{"formula": "Na2HfSeS2", "sg": "C2/m", "xc": "HSE06", "calculated direct gap Eg^dir [eV]": 3.10, "calculated fundamental gap including spin–orbit effects [eV]": 2.75, "calculated minimum direct band gap with spin-orbit coupling [eV]": 3.06}
{"formula": "Sc2Pt9Bi", "sg": "P4/mmm", "xc": "r2SCAN", "ε″ (interband, 3 eV)": 25, "ε″ (interband, 5 eV)": 8.7}
{"formula": "Mg4ReN5", "sg": "I4", "xc": "r2SCAN", "enthalpy of formation [eV per atom]": -0.78}
{"formula": "PtSbP", "sg": "P213", "xc": "r2SCAN + SOC", "energy separation of the spin-split valence bands [meV]": 120, "conduction band spin-splitting energy [meV]": 6}
{"formula": "Rb2PaWO6", "sg": "Fm-3m", "xc": "r2SCAN", "n(Rb 4p) per atom summed over filled states": 5.9, "centroid of the occupied Rb 4p PDOS (EF = 0) [eV]": -11.53, "n(Pa 6d) per atom summed over filled states": 1.7, "centroid of the occupied Pa 6d PDOS (EF = 0) [eV]": -5.79, "n(Pa 5f) per atom summed over filled states": 1.5, "centroid of the occupied Pa 5f PDOS (EF = 0) [eV]": -4.37}
{"formula": "Na2LiBe2H7", "sg": "P-421m", "xc": "r2SCAN", "energy spacing of the two uppermost valence bands [eV]": 0.00}
{"formula": "La3Ti2O7", "sg": "Fmmm", "xc": "HSE06", "calculated band gap Eg [eV]": 0.00}
{"formula": "Sr3SiO", "sg": "Pnma", "xc": "r2SCAN+rVV10", "elastic stiffness constant C11 [GPa]": 96.3, "elastic stiffness constant C12 [GPa]": 20.7, "elastic stiffness constant C13 [GPa]": 31.5, "elastic stiffness constant C22 [GPa]": 104, "elastic stiffness constant C23 [GPa]": 30.9, "elastic stiffness constant C33 [GPa]": 101}
{"formula": "Cs2PbCd2S4", "sg": "C2/m", "xc": "r2SCAN+rVV10 shifted to the HSE06 gap", "direct absorption edge (α = 1 μm⁻¹) [eV]": 3.04, "calculated blueshift of the absorption onset from the bandgap [eV]": 0.45, "direct absorption edge (α = 10 μm⁻¹) [eV]": 3.55, "direct absorption coefficient at 589 nm [per μm]": 0.00, "ideal solar cell efficiency for a 0.5 μm thick absorber with direct absorption only [%]": 3.7}
{"formula": "Mg6IrAg2", "sg": "P-3m1", "xc": "r2SCAN", "average QTAIM charge of Mg [e]": 1.37, "average QTAIM charge of Ir [e]": -2.84, "average QTAIM charge of Ag [e]": -2.69}
{"formula": "Y2RuAg2", "sg": "I4/mmm", "xc": "r2SCAN", "bulk modulus K [GPa]": 95}
{"formula": "CsHgInF6", "sg": "Imma", "xc": "HSE06", "calculated band gap Eg [eV]": 3.96}
{"formula": "BaCu2Zn", "sg": "Pmmn", "xc": "r2SCAN", "ε″ (interband, 0.5 eV)": 56, "ε″ (interband, 0.75 eV)": 38, "ε″ (interband, 1 eV)": 29, "ε″ (interband, 1.25 eV)": 20, "ε″ (interband, 1.5 eV)": 16, "ε″ (interband, 2 eV)": 11}
{"formula": "TmMnO3", "sg": "Pnma", "xc": "r2SCAN+U shifted to the HSE06 gap", "static refractive index n(0)": 2.22, "optical dielectric constant": 4.93, "refractive index n (λ = 589 nm)": 2.37, "birefringence in the long-wavelength limit": 0.144, "double refraction for 589 nm light": 0.233, "direct absorption edge (α = 1 μm⁻¹) [eV]": 2.72}
{"formula": "K4SnS4", "sg": "P42/nmc", "xc": "r2SCAN+rVV10", "principal component of the electric field gradient at the sulfur site [×10²¹ V/m²]": 14.2, "η of the EFG at S": 0.15, "magnitude of the S quadrupole coupling constant [MHz]": 23.9, "highest S NQR frequency [MHz]": 12.0}
{"formula": "Sr3NiC4", "sg": "C2/m", "xc": "r2SCAN", "minimum C–C interatomic distance [angstrom]": 1.30, "shortest Ni–C bond length [angstrom]": 1.79, "shortest Sr–C bond length [angstrom]": 2.73}
{"formula": "Li3PuSb2", "sg": "P-3m1", "xc": "HSE06", "calculated direct gap Eg^dir [eV]": 0.45}
{"formula": "Na4Au2SbAs", "sg": "Amm2", "xc": "r2SCAN shifted to the HSE06 gap", "refractive index na at 589 nm": 2.56, "nb(589 nm)": 3.09, "refractive index along the c axis at 589 nm": 4.75}
{"formula": "Bi4SnS7", "sg": "P-3m1", "xc": "r2SCAN shifted to the HSE06 gap + SOC", "refractive index perpendicular to the c axis at 589 nm": 4.78, "refractive index along the c axis at 589 nm": 4.64}
{"formula": "rutile GeO2", "sg": "P42/mnm", "xc": "r2SCAN", "average QTAIM charge of Ge [e]": 2.60, "average QTAIM charge of O [e]": -1.30}
{"formula": "Rb2IrF6", "sg": "P-3m1", "xc": "r2SCAN", "n(Rb 4p) per atom summed over filled states": 6.0, "band center ε_4p − E_VBM of occupied Rb states [eV]": -9.31, "n(Ir 5d) per atom summed over filled states": 6.4, "band center ε_5d − E_VBM of occupied Ir states [eV]": -3.32, "n(F 2p) per atom summed over filled states": 5.6, "band center ε_2p − E_VBM of occupied F states [eV]": -4.40}
{"formula": "LiTiF4", "sg": "Cmmm", "xc": "r2SCAN+U", "site-averaged Ti spin moment (incl. induced contributions) [μ_B]": 1}
{"formula": "HgInS", "sg": "C2/m", "xc": "r2SCAN+rVV10 shifted to the HSE06 gap", "calculated blueshift of the absorption onset from the bandgap [eV]": 0.65, "direct absorption edge (α = 10 μm⁻¹) [eV]": 1.97, "direct absorption coefficient at 589 nm [per μm]": 15, "ideal solar cell efficiency for a 0.5 μm thick absorber with direct absorption only [%]": 15.1}
{"formula": "LaMg2CrN4", "sg": "Pmn21", "xc": "HSE06", "calculated direct gap Eg^dir [eV]": 1.91}